First-principles data

[r2SCAN+rVV10] β-Si3N4(0001) with 6.0 NH2 and 6.0 NH per nm², band of the skeletal bend at CH bonded to two C and Hf (mixed with the skeletal bend at Hf bonded to five C and three N; bend of CH bonded to two C and Hf; the higher in wavenumber of 2 such; 2 modes per cell) at the reacting site after the step N-H* + HfCp(NMe2)3 → N-Hf(C5H5)(NMe2)2* + HNMe2, 1.5 nm² cell (remark: such values missed their lab check in r2SCAN+rVV10; the product may have lower forms): harmonic vibrational frequency (intensity-weighted average) = 861 1/cm
[r2SCAN+rVV10] α-cristobalite SiO2(101) with 4.9 single silanols per nm², band of the scissor of SiH2 bonded to I and O (one mode per cell) at the reacting site after the step O-H* + SiH2I2 → O-SiH2I* + HI, 1.6 nm² cell (remark: such values missed their lab check in r2SCAN+rVV10; the product may have lower forms): harmonic normal-mode frequency = 970 1/cm
[rev-vdW-DF2] uncovered (111) face of copper, band of the bend of CH bonded to two C (the 5th highest in wavenumber of 8 such; 2 modes per cell) at the reacting site after the step aniline → NHPh* + H* (aniline dissociates at a bond to H), cell area 0.9 nm² (remark: such values missed their lab check in r2SCAN+rVV10; the product may have lower forms): harmonic vibrational frequency (intensity-weighted average) = 937 1/cm
[ωB97X-D3(BJ)] gaseous LaO(OH)⁻, doublet, anion of: hydroxooxolanthanum: vibrational wavenumber in the harmonic approximation (mode 1 out of 6, lowest first) = 148 1/cm, vibrational wavenumber in the harmonic approximation (mode 2 out of 6, lowest first) = 342 1/cm, vibrational wavenumber in the harmonic approximation (mode 3 out of 6, lowest first) = 393 1/cm, vibrational wavenumber in the harmonic approximation (mode 4 out of 6, lowest first) = 456 1/cm, vibrational wavenumber in the harmonic approximation (mode 5 out of 6, lowest first) = 734 1/cm, vibrational wavenumber in the harmonic approximation (mode 6 out of 6, lowest first) = 3942 1/cm
[DFT (PBEsol)] OH-terminated α-Al₂O₃(0001) with 15.3 bridging OH nm⁻², band of the bend of OH bonded to two Al (the highest in wavenumber of 3 such; one mode per cell) at the reacting site after the step O-H* + Hf(OMe)4 → O-Hf(OMe)3* + MeOH, cell area 1.4 nm² (remark: such values missed their lab check in r2SCAN+rVV10; the product may have lower forms): harmonic normal-mode frequency = 1100 1/cm
[RPBE at r2SCAN's lattice] sinoite (disilicon dinitride oxide), Hᵢ–O_N, charge 0, C1 symmetry, local vibrational mode: the highest of 2, mainly a stretch of Si-H: mode frequency (harmonic) = 2360 1/cm
[rev-vdW-DF2] Ge(110) with adsorbed H covering the rest of the surface, band of the bend of SiH bonded to two Cl and Ge (the lower in wavenumber of 2 such; one mode per cell) at the reacting site after the step SiH2Cl2(g) → SiHCl2* + H* (at two bonded surface atoms (bare Ge and bare Ge)), cell area 1.4 nm² (remark: the product may have lower forms): harmonic normal-mode frequency = 707 1/cm
[PBEsol at r2SCAN's lattice] polar orthorhombic hafnium oxide [Pca2₁, No. 29], Hᵢ–Al_Hf, charge -2, C1 symmetry, local vibrational mode: the 3rd highest of 3: ω_harm (96-site cell, 1 k-point) = 1066 1/cm
[rev-vdW-DF2] clean Si0.5Ge0.5(001)-2×1, band of the Si-H stretch of SiH bonded to two Cl and Si (one mode per cell) at the reacting site after the step SiH2Cl2(g) → SiHCl2* + H* (at the two atoms of one dimer (bare Si and bare Si)), 2.5 nm² cell (remark: the product may have lower forms): harmonic normal-mode frequency = 2134 1/cm
[ωB97X-D3(BJ)] gaseous H2NO⁺, singlet, cation of: aminoxyl radical: vibrational wavenumber in the harmonic approximation (mode 1 out of 6, lowest first) = 1222 1/cm, vibrational wavenumber in the harmonic approximation (mode 2 out of 6, lowest first) = 1385 1/cm, vibrational wavenumber in the harmonic approximation (mode 3 out of 6, lowest first) = 1673 1/cm, vibrational wavenumber in the harmonic approximation (mode 4 out of 6, lowest first) = 1873 1/cm, vibrational wavenumber in the harmonic approximation (mode 5 out of 6, lowest first) = 3167 1/cm, vibrational wavenumber in the harmonic approximation (mode 6 out of 6, lowest first) = 3297 1/cm
[r2SCAN+rVV10] otherwise H-terminated Si(001)-2×1, band of the Si-Cl stretch of Cl bonded to Si (mixed with the motion of the slab's own bonds; one mode per cell) at the reacting site before the step Cl* + H* → HCl(g) (with both atoms from the first of two neighbouring top atoms that aren't dimerised (SiH-Cl and SiH-H); each site atom also has an outer H), cell area 2.4 nm²: harmonic normal-mode frequency = 533 1/cm, harmonic wavenumber with deuterium substituted for hydrogen = 525 1/cm
[RPBE at r2SCAN's lattice] wurtzite GaN [P63mc], vacancy of N next to interstitial H, charge +2, C3v symmetry, local vibrational mode: the 2nd highest of 2 (remark: the H fills the vacancy; may lie within the host's longitudinal optical band): ω_harm (72-site cell, 1 k-point) = 741 1/cm